First-principles data

Ga3Al3P5As (Pmm2), uniaxial [100] strain of -1% by HSE06@PBE => calculated direct band gap 2.152 eV
SiGe (P3m1), +2% equibiaxial strain in (10-10), other strain components zero by PBEsol0 => calculated direct band gap 1.885 eV